compound & symmetry & functional & remark & result \\
\hline
ScInGa2O6 & Cm & GGA-PBEsol & - & mass per unit volume 5.432 g/cm3; mean nearest-neighbor separation 1.896 Å; a 12.92 Å; unit cell dimension b 3.198 Å; cell length c 5.985 Å; cell angle beta (conventional cell) 102.2 deg \\
In₂Ga₄As₅P & Cm, No. 8 & r²SCAN & - & mass per unit volume 5.245 g/cm3; mean nearest-neighbor separation 2.456 Å; a 21.21 Å; unit cell dimension b 4.075 Å; cell length c 7.098 Å; cell angle beta (conventional cell) 109.3 deg \\
barium strontium zirconium oxide BaSrZr₂O₆ & Fm-3m, No. 225 & GGA-PBE & - & mass per unit volume 5.616 g/cm3; mean nearest-neighbor separation 2.277 Å; a 8.413 Å; Ba–neighbour distance averaged over the 12 closest atoms 2.974 Å; Sr–neighbour distance averaged over the 12 closest atoms 2.974 Å \\
Zr₆C₅N & P-31m, No. 162 & GGA-PBEsol & - & mass per unit volume 6.845 g/cm3; mean nearest-neighbor separation 2.313 Å; a 5.689 Å; cell length c 5.378 Å; N–neighbour distance averaged over the 6 closest atoms 2.304 Å; C–neighbour distance averaged over the 6 closest atoms 2.329 Å \\
InGa3P2As2 & Pm & GGA-PBEsol & - & mass per unit volume 4.918 g/cm3; mean nearest-neighbor separation 2.397 Å; a 6.574 Å; unit cell dimension b 3.988 Å; cell length c 6.901 Å; cell angle beta (conventional cell) 90.10 deg \\
Ta3NbP4 & C2 & GGA-PBEsol & - & mass per unit volume 10.16 g/cm3; mean nearest-neighbor separation 2.514 Å; a 4.687 Å; unit cell dimension b 11.30 Å; cell length c 4.687 Å; cell angle beta (conventional cell) 90.09 deg \\
lanthanum scandium sulfide La₂ScS₃ & Immm, No. 71 & GGA-PBEsol & - & mass per unit volume 5.263 g/cm3; mean nearest-neighbor separation 2.733 Å; a 3.913 Å; unit cell dimension b 5.659 Å; cell length c 11.94 Å; La–neighbour distance averaged over the 6 closest atoms 2.863 Å \\
Hf₆Al₂CN & C2/m, No. 12 & r²SCAN & - & mass per unit volume 11.33 g/cm3; mean nearest-neighbor separation 2.374 Å; a 11.38 Å; unit cell dimension b 3.324 Å; cell length c 8.915 Å; cell angle beta (conventional cell) 90.17 deg \\
Al₃In₂BN₆ & P1, No. 1 & GGA-PBEsol & - & mass per unit volume 5.154 g/cm3; mean nearest-neighbor separation 1.808 Å; a 5.038 Å; unit cell dimension b 5.460 Å; cell length c 5.473 Å; In–neighbour distance averaged over the 4 closest atoms 2.172 Å \\
Zn4SSeTe2 & Pmm2 & GGA-PBE & - & mass per unit volume 5.100 g/cm3; mean nearest-neighbor separation 2.491 Å; a 4.172 Å; unit cell dimension b 8.352 Å; cell length c 5.865 Å; Zn–neighbour distance averaged over the 4 closest atoms 2.554 Å \\
Al₄Ni₃Ag intermetallic & R-3m, No. 166 & GGA-PBE & - & mass per unit volume 5.977 g/cm3; mean nearest-neighbor separation 2.587 Å; a 5.568 Å; cell length c 12.16 Å; Ag–neighbour distance averaged over the 12 closest atoms 2.686 Å; Ni–neighbour distance averaged over the 12 closest atoms 2.686 Å \\
lithium silver bismuth oxide LiAgBi₂O₆ & R3, No. 146 & r²SCAN & - & mass per unit volume 7.628 g/cm3; mean nearest-neighbor separation 2.129 Å; a 5.594 Å; cell length c 15.15 Å; Ag–neighbour distance averaged over the 6 closest atoms 2.459 Å; Li–neighbour distance averaged over the 6 closest atoms 2.331 Å \\
Cu₂AlInSn₂O₈ & C2/m, No. 12 & GGA-PBEsol & - & mass per unit volume 6.315 g/cm3; mean nearest-neighbor separation 1.991 Å; a 10.73 Å; unit cell dimension b 5.893 Å; cell length c 6.257 Å; cell angle beta (conventional cell) 122.5 deg \\
Rb₂In₂Br₃F₃ & R3m, No. 160 & LDA & - & mass per unit volume 4.654 g/cm3; mean nearest-neighbor separation 2.495 Å; a 7.188 Å; cell length c 16.68 Å; Rb–neighbour distance averaged over the 3 closest atoms 3.107 Å \\
Fe₂TeSO₈F₂ & C2, No. 5 & GGA-PBEsol & not the ground state & mass per unit volume 4.017 g/cm3; mean nearest-neighbor separation 1.741 Å; a 7.629 Å; cell length c 7.531 Å; cell angle beta (conventional cell) 119.8 deg; Te–neighbour distance averaged over the 4 closest atoms 1.829 Å \\
Ti2FeCo & P4/mmm & GGA-PBEsol & - & mass per unit volume 6.989 g/cm3; mean nearest-neighbor separation 2.533 Å; Fe–neighbour distance averaged over the 8 closest atoms 2.533 Å; Co–neighbour distance averaged over the 8 closest atoms 2.533 Å \\
luzonite-type In₀.₂₅Ga₀.₇₅P & - & GGA-PBEsol & - & mass per unit volume 4.357 g/cm3; mean nearest-neighbor separation 2.387 Å; a 5.547 Å; In–neighbour distance averaged over the 4 closest atoms 2.499 Å; Ga–neighbour distance averaged over the 4 closest atoms 2.371 Å \\
barium titanium niobium oxide Ba₂TiNbO₆ & P4/mmm, No. 123 & GGA-PBE & - & mass per unit volume 6.249 g/cm3; mean nearest-neighbor separation 2.207 Å; a 5.765 Å; cell length c 4.088 Å; Ba–neighbour distance averaged over the 12 closest atoms 2.885 Å \\
zirconium indium nitride Zr₂InN₃ & Immm, No. 71 & GGA-PBE & - & mass per unit volume 7.462 g/cm3; mean nearest-neighbor separation 2.312 Å; a 3.262 Å; unit cell dimension b 4.623 Å; cell length c 10.02 Å; Zr–neighbour distance averaged over the 6 closest atoms 2.321 Å \\
ordered CaTe₀.₂₅Se₀.₇₅ & Pm-3m, No. 221 & GGA-PBEsol & - & mass per unit volume 4.044 g/cm3; mean nearest-neighbor separation 2.998 Å; a 5.995 Å; Se–neighbour distance averaged over the 6 closest atoms 2.998 Å; Te–neighbour distance averaged over the 6 closest atoms 2.998 Å \\
strontium tantalum niobium oxide Sr₃Ta₂NbO₉ & P-3m1, No. 164 & r²SCAN & - & mass per unit volume 7.256 g/cm3; mean nearest-neighbor separation 2.169 Å; a 5.706 Å; cell length c 6.994 Å; Ta–neighbour distance averaged over the 6 closest atoms 2.006 Å; Nb–neighbour distance averaged over the 6 closest atoms 2.042 Å \\
Cd₃Mg₃Zn₂S₅Se₃ & Cm, No. 8 & GGA-PBE & - & mass per unit volume 3.940 g/cm3; mean nearest-neighbor separation 2.465 Å; a 27.79 Å; unit cell dimension b 4.119 Å; cell length c 7.150 Å; cell angle beta (conventional cell) 104.9 deg \\
NaLiHfWO6 & R3 & GGA-PBE & - & mass per unit volume 6.846 g/cm3; mean nearest-neighbor separation 2.004 Å; a 5.448 Å; cell length c 13.82 Å; Li–neighbour distance averaged over the 3 closest atoms 2.182 Å; Na–neighbour distance averaged over the 3 closest atoms 2.317 Å \\
lanthanum thorium iridium boride LaThIr₆B₄ & P6/mmm, No. 191 & r²SCAN & - & mass per unit volume 15.56 g/cm3; mean nearest-neighbor separation 2.404 Å; a 5.477 Å; cell length c 6.436 Å; Th–neighbour distance averaged over the 20 closest atoms 3.173 Å; La–neighbour distance averaged over the 20 closest atoms 3.179 Å \\